formula, space group, case, method, calculated band gap [eV]
Li5IrO4, C2/m, -, hybrid DFT (HSE06), 1.49
CdZn3S3Se, Cm, -, DFT (r2SCAN), 1.97
intermetallic CeCu2Sn2, I4/mmm, -, hybrid DFT (HSE06), 0.00
Pt3Se (platinum selenide), Cmcm, at 4 GPa, v2-sregTM, 0.00
In2AlP3 (indium aluminum phosphide), C2/m, ε_biax = +0.75% in the (001) plane, hybrid DFT (HSE06), 0.00
VGe2 (vanadium germanide), P6_222, ε_biax = -2% in the (0001) plane, PBEsol+DMFT, 0.00
Ti2CoPd2Si4, P-3m1, -0.8% uniaxial strain along [11-20], HISS, 0.00
UMo2, Cmcm, -, HSEsol, 0.00